With HISS, we obtain for interstitial H near the interface of nitrided SiO2 on Si0.75Ge0.25(110) strained to Si (9.5 Å into the Si0.75Ge0.25 from interface 1, bonded to 2 Si at charge +1, bonded to 1 Si at charge -1) (remark: one site in one model; a metastable level in HSE06; the same calculation in HSE06 missed its lab check) a transition level above valence band of Si0.75Ge0.25 (+1/0) of 0.96 eV and a transition level above valence band of Si0.75Ge0.25 (0/-1) of 0.55 eV.